{"formula": "2H-tungsten disulphide", "sg": "No. 194", "xc": "r²SCAN+SOC", "hole-band spin splitting [meV]": 0.00, "spin-splitting coefficient αVB [eV Å]": 0.00, "SOC-induced conduction-band spin splitting [meV]": 0.00, "spin-splitting coefficient α for conduction electrons [eV Å]": 0.00}
{"formula": "FrSr(BH4)3", "sg": "No. 18", "xc": "r²SCAN+SOC", "hole-band spin splitting [meV]": 8, "spin-splitting coefficient αVB [eV Å]": 0.09, "SOC-induced conduction-band spin splitting [meV]": 1}